First-principles data

r2SCAN predicts that interstitial fluorine in amorphous In2O3 (-1 charge state, F as fluoride coordinated to three In atoms at 2.17, 2.19 and 2.59 Å) (remark: a learned potential made the glass) has a highest harmonic wavenumber of the defect's atoms, with the host held of 391 cm-1 and a Bader charge of that F of -0.80 e.